First-principles data

## CdZn2SSe2 in I-4m2, neutral H interstitial, 30-atom cell
r2SCAN50 results
theoretical occupied-unoccupied gap: 3.068 eV
total spin magnetic moment of the cell: 1 μB
highest spin magnetic moment among all atomic sites: 0.171 μB

## AgCuGeHgTe4 in I-4, In_Ge defect, 1 in every 4 substituted
r2SCAN results
theoretical occupied-unoccupied gap: 0.000 eV

## As3BiGa4 in C2
r2SCAN-L results
theoretical occupied-unoccupied gap: 0.000 eV

## ordered Ga0.5Al0.5As0.875Sb0.125 in Cm, V_Ga× defect (site 2 of 4), simulation box of 32 atoms
HSE06 results
theoretical occupied-unoccupied gap: 0.000 eV

## ordered In0.625Al0.375P0.125Sb0.875 in Pm, V_In× defect (site 4 of 5), simulation box of 32 atoms
LDA results
theoretical occupied-unoccupied gap: 0.000 eV

## In5Ga3As8 in R3, Cd substituting for Ga, 1 in 6
r2SCAN results
theoretical occupied-unoccupied gap: 0.000 eV

## AgCd2GaSe4 in Cm
LDA results
theoretical occupied-unoccupied gap: 0.018 eV

## AlAsCa2Ge in P-1, Si_As defect, 1 in every 6 substituted
PBEsol results
theoretical occupied-unoccupied gap: 0.000 eV

## pyrochlore calcium pyrotantalate, Cu_Ta defect, 1 in every 8 substituted
B3LYP results
theoretical occupied-unoccupied gap: 0.203 eV

## Ag2BaSe3SnTe in P1, Zn_Ag defect (site 1 of 2), 1 in every 8 substituted
HSE06 results
theoretical occupied-unoccupied gap: 0.000 eV

## ordered Cd0.125Zn0.875O in Pmm2, V_Zn× defect (site 4 of 4), simulation box of 32 atoms
CAM-B3LYP results
theoretical occupied-unoccupied gap: 2.362 eV
total spin magnetic moment of the cell: 2 μB
highest spin magnetic moment among all atomic sites: 0.693 μB

## AlCaF6In in P312, H_i× defect, simulation box of 27 atoms
DD-PBE0 results
theoretical occupied-unoccupied gap: 4.362 eV
total spin magnetic moment of the cell: 1 μB
highest spin magnetic moment among all atomic sites: 0.204 μB